Simulation summary

1. Bi1 Cd1 O3 (space group #146): r²SCAN density 8.47 g/cm³, energy above competing phases 5 meV/atom, cohesive energy 3.54 eV/atom
2. As2 Cd1 Mg1 Zn1 (space group #142): Boltzmann equation in r²SCAN+rVV10 share of the lattice thermal conductivity that is tunnelling between modes in r2SCAN with dispersion forces at 300 K 40 %, ratio of the best direction's lattice thermal conductivity to the worst's at 300 K by the Boltzmann equation in r2SCAN 1.17, lattice thermal conductivity in its worst direction at 300 K by the Boltzmann equation in r2SCAN 0.76 W/(m K), mean width of the phonons, as a share of their frequency, in r2SCAN with dispersion forces at 300 K 5.7 %, mean lattice thermal conductivity at 300 K by the Boltzmann equation in r2SCAN 0.84 W/(m K)
3. β-arsenic telluride (space group #166), temperature: 600, bands: hse06, carriers: electrons, doping: 19: AMSET without the carriers' screening of phonons (r²SCAN's bands fitted to HSE06's, with spin-orbit coupling) share of polar phonons in the pure crystal's scattering of electrons at 600 K 85 %, rate at which polar phonons scatter electrons in the pure crystal at 600 K 39.0 per ps, conductivity with 10¹⁹ electrons per cm³ at 600 K by AMSET 383 S/cm, Seebeck coefficient with 10¹⁹ electrons per cm³ at 600 K by AMSET -301 μV/K
4. As2 Au1 Cu1 Te2 (space group #14): r²SCAN+rVV10 lattice thermal conductivity in its best direction at 300 K by the Boltzmann equation in r2SCAN 2.15 W/(m K)
5. YAgP2S6 (space group P-31c): HSE06+D3 magnetic moment 0.00 μB/atom
6. Cu2HgSnTe4 (space group I-42m), temperature: 300, bands: hse06, doping: 20: r²SCAN's bands fitted to HSE06's (with spin-orbit coupling) band gap of the bands used, in HSE06 with spin-orbit coupling, negative for an overlap 0.18 eV
7. alpha-hafnium: r²SCAN density 13.26 g/cm³, energy above competing phases 0 meV/atom, cohesive energy 6.36 eV/atom, states at Fermi level 0.62 per eV per atom [observed: density 13.36 g/cm³ (hcp), cohesive energy 148.5 kcal/mol (298 K)]
8. Cs2 Cu1 Nb1 Te4 (space group #70): HSE calculated band gap 1.45 eV
9. Ag3 As12 Ge3 K1 Si3 Sn4 (space group #1): Boltzmann equation in r²SCAN+rVV10 share of the lattice thermal conductivity that is tunnelling between modes at 300 K by the Boltzmann equation in r2SCAN 19.37 %, ratio of the best direction's lattice thermal conductivity to the worst's at 300 K by the Boltzmann equation in r2SCAN 1.18, lattice thermal conductivity in its worst direction at 300 K by the Boltzmann equation in r2SCAN 0.77 W/(m K), mean width of the phonons, as a share of their frequency, at 300 K by the Boltzmann equation in r2SCAN 1.71 %, mean lattice thermal conductivity at 300 K by the Boltzmann equation in r2SCAN 0.82 W/(m K)
10. Ag1 Rb2 Ta1 Te4 (space group #2), temperature: 300: Boltzmann equation in PET-MAD, on a structure that the potential relaxed and DFT didn't mean width of the phonons, as a share of their frequency, at 300 K by the Boltzmann equation in a learned potential 8.12 %
11. B4 Dy1 Mg1 (space group #65): r²SCAN shear modulus 153 GPa, Young's modulus 350 GPa
12. nitrogen trifluoride (space group #205): rev-vdW-DF2 formation energy -0.53 eV/atom